DFT results

## Ni_S point defect in suspended monolayer 2H-WS2
r2SCAN+rVV10 results
remark: such values missed their lab check
trap level Et − Ev (+1/0): -0.28 eV
trap depth Ec − Et (+1/0): 2.26 eV
(+1/0) transition level referenced to vacuum: -6.24 eV
trap level Et − Ev (0/-1): 1.94 eV
trap depth Ec − Et (0/-1): 0.03 eV
(0/-1) transition level referenced to vacuum: -4.01 eV

## In3AlAs4 (indium aluminum arsenide) (space group P-43m), indium-site titanium (TiIn), alloy with ordered site occupancies
G0W0 from r2SCAN + r2SCAN+rVV10 relaxation energies results
remark: spin-orbit coupling matters here, and is left out; less sure for a partly filled d or f shell; not converged with the cell's size; not checked against measurements
trap level Et − Ev (+1/0): 0.92 eV

## free-standing hexagonal BN monolayer with one B atom replaced by Bi
HSE06 results
remark: such values missed their lab check
trap level Et − Ev (0/-1): 5.31 eV
(0/-1) transition level referenced to vacuum: -1.25 eV

## α-Al2O3, aluminum-site copper (CuAl)
G0W0 from r2SCAN + r2SCAN relaxation energies results
remark: less sure for a partly filled d or f shell; the carriers may be the host's own; a charge may not be stable; the host's gap may be too narrow; a doubtful quasiparticle; not converged with the cell's size; not checked against measurements
trap level Et − Ev (+2/+1): 0.80 eV